First-principles data

When the (010) surface of HfCoSi (space group Pnma) (3.8 Å film) is calculated with GGA-PBEsol, the surface energy γ is 2.65 J/m2. When a (100)-oriented ordered ZrIn0.5Al0.5 surface (space group I4/mmm) (6.5 Å film) is calculated with HSE (remark: doubtful: it includes the strain energy of another functional's geometry), the surface energy γ is 1.52 J/m2. When a (010)-oriented AgMo6 surface (space group Fmmm) (8.8 Å film) is calculated with EAM (force field), the surface energy γ is 1.91 J/m2. We ran PET-OMat-S (machine-learned potential) on a (110)-oriented Al4Ni3Ru surface (space group P4/mmm) (4.2 Å film) and found that its surface energy γ is 1.76 J/m2. When a (110)-oriented HgRbF2Br surface (space group P21/m) (3.9 Å film) is calculated with PET-MAD-S 1.6 (machine-learned potential), the surface energy γ is 0.16 J/m2. We ran r²SCAN on a (11-20)-oriented ordered MgSe0.5Te0.5 surface (space group R-3m) (8.0 Å film) and found that its surface energy γ is 0.55 J/m2. We ran PET-OMAD-S (machine-learned potential) on a (100)-oriented ordered Ba1.5Sr1.5Mg surface (space group Immm) (8.9 Å film) and found that its surface energy γ is 0.31 J/m2. When a (100)-oriented Pt2Sc2Mg surface (space group P4/mbm) (7.5 Å film) is calculated with r²SCAN, the surface energy γ is 1.60 J/m2.